First-principles data

Calculations on P63mc ZnO containing 1.2×10²¹ cm⁻³ of Mo_Zn substitutional defects (2.78% of Zn sites) (neutral impurities periodically arranged on sites of 3m symmetry, undoped crystal's r2SCAN cell dimensions, no spin-orbit interaction) with DFT (r2SCAN) (remark: not checked against measurements) yield a mean energy of the lowest majority-spin Mo d level in the conduction band (above the valence band edge) of 3.05 eV, a bottom of the lowest majority-spin Mo d level in the conduction band (above the valence band edge) of 2.83 eV, a top of the lowest majority-spin Mo d level in the conduction band (above the valence band edge) of 3.23 eV, an electron filling of the lowest-lying majority-spin molybdenum d level within the conduction band of 1.0 % and a share on Mo of the lowest majority-spin Mo d level in the conduction band of 50 %.